First-principles data

Within transition-state theory on r²SCAN+rVV10 (no better than guessing on published processes), the initial uptake of HfCl4 after the inhibitor 3-hexyne (100 Pa; a layer with a one-molecule gap in each cell wherever it stays) on bare TiN(100) versus amorphous SiO2 with 4.1 OH per nm² (precursor at 10 Pa) (remark: this method missed its lab check on sticking probabilities; first steps on ideal surfaces, not a film's selectivity; one patch of a glass that a learned potential made; the slab has a lower form; this approach missed its lab check on selectivity; uptake on TiN(100) may be too high) is found to have a log10 of the uptake rate on TiN(100) over that on SiO2 (150 °C) of 0.0 and a log10 of the uptake rate on TiN(100) over that on SiO2 (250 °C) of 0.0.
Within r²SCAN+rVV10, a C atom (in C6H7; bonded to 3 C, and to Si of the surface) of reacted Pt(MeCp)Me3 (split into C8H13Pt (on Si) and CH3 (on Si)) on bare Si(100), with buckled dimers (p(2×2)) (coverage 0.85 per nm²) (remark: other products may be lower) is found to have a shortest bond length C-C of 1.48 Å, a longest bond length C-C of 1.53 Å, a bond length C-Si (to the surface) of 1.98 Å and a height above the adsorbate-free surface's top heavy atom of 1.6 Å.
the aqueous half-reaction [MoO3F(H2O)]⁻ + H2O + e⁻ ⇌ [MoOF(OH)4]²⁻ was studied in LC-ωPBE-D3(BJ)/SMD//B3LYP-D4 with no outer waters and a literature proton hydration energy (remark: the same calculation in ωB97M-V/SMD missed its lab check; the method's mean absolute error on like measurements is 0.44 V), where its standard reduction potential vs SHE equals -0.86 V.
Within PW6B95-D3(BJ)//ωB97X-D3(BJ), the pre-reactive complex of MoOF4 and N2H4 in their gas-phase addition to form Mo(NH2NH)(OH)F4 (calculated as a singlet) (remark: not checked against measurements) is found to have an enthalpy at 298 K relative to the separated reactants of -64.4 kJ/mol.
An F atom (in F5H5HfN3W; bonded to W) of the adsorbed product of the step Hf-N-H* + WF6 → Hf-N-WF5* + HF (earlier: HfCl4 binds at N-H and loses Cl as HCl, then NH3 replaces the grafted group's Cl with NH2, releasing HCl (three times)) on β-Si3N4(0001) with 6.0 NH2 and 6.0 NH per nm² (coverage 0.67 per nm²) was studied in r²SCAN ΔSCF on r²SCAN+rVV10 geometries (remark: not checked against measurements; the product may have lower forms), where its core-level F 1s binding-energy shift (relative to F bonded to W in gaseous WF6) equals -5.78 eV, its initial-state part of the F 1s shift (relative to F bonded to W in gaseous WF6) equals -4.68 eV and its final-state (screening) part of the F 1s shift (relative to F bonded to W in gaseous WF6) equals -1.10 eV.
An O atom (bonded to 2 In and 2 Zn; 2.78 Å from the defect) at interstitial H (charge +1; as a hydroxyl; nearest metals Zn at 2.3 Å, Zn at 2.5 Å, In at 2.7 Å, Zn at 2.7 Å and In at 2.9 Å) in amorphous In-Zn oxide (In:Zn = 1:1) was studied in LAK on r²SCAN geometries (remark: such values missed their lab check; a learned potential made the glass; includes a lasting rearrangement of the glass), where its quadrupole coupling C_Q of ¹⁷O equals -1.44 MHz.
Within PBE0-D3(BJ)//ωB97X-D3(BJ), the gas-phase formation of Ti(SiHCl2)F3 and HF from TiF4 and SiH2Cl2 by silylation (remark: not checked against measurements) is found to have a reaction enthalpy at 298 K of 185.4 kJ/mol.
Within r²SCAN-D4/SMD//B3LYP-D4 with no outer waters, the aqueous conversion of [MnCl(OH)(H2O)4]⁺ (octahedral, quintet) to [MnCl(OH)(H2O)3]⁺ (square pyramidal, quintet) (reaction balanced with liquid water) (remark: not checked against measurements) is found to have a standard Gibbs energy change at 25 °C of 6.7 kJ/mol.